[r²SCAN] tetragonal La2Pd4Pt2B (I4/mmm), (110) facet, Pd termination above 2 La: E_vac − EF = 3.16 eV
[r²SCAN] hexagonal LaPtSn (P-62m), (10-10) facet, La termination above Pt: E_vac − EF = 2.73 eV
[r²SCAN] monoclinic Sr2Ru2Ge2N (C2/m), (100) facet, Sr termination above RuGe: E_vac − EF = 2.25 eV
[r²SCAN] Sc3Ru2Sn (P4/mmm), (001) surface, ending in Sn over Sc: E_vac − EF = 4.42 eV
[r²SCAN] hexagonal V4GaC3 (P63/mmc), (0001) facet, V termination above C: E_vac − EF = 4.59 eV
[r²SCAN] orthorhombic CaAu (Cmcm), (110) facet, Ca termination above Au: E_vac − EF = 2.51 eV
[r²SCAN] ThCr2Si2-type CeIr2Si2, (101) facet, Si termination above Ir: E_vac − EF = 4.84 eV
[r²SCAN] La2Pd3AlSi4 (P-4m2), (112) surface, ending in Pd over Si: E_vac − EF = 3.85 eV
[r²SCAN] ReBe2 (P63/mmc), (10-10) surface, ending in 2 Be over 2 Be and Re2Be: E_vac − EF = 4.85 eV
[r²SCAN] cubic Ni8N (Fm-3m), (110) facet, 4 Ni termination above Ni4N: E_vac − EF = 4.47 eV
[r²SCAN] tetragonal LuPt2Si2 (P4/nmm), (001) facet, Lu termination above Pt: E_vac − EF = 3.24 eV
[r²SCAN] cubic Y3InN (Pm-3m), (111) facet, a half-occupied layer of N termination above Y3In: E_vac − EF = 3.91 eV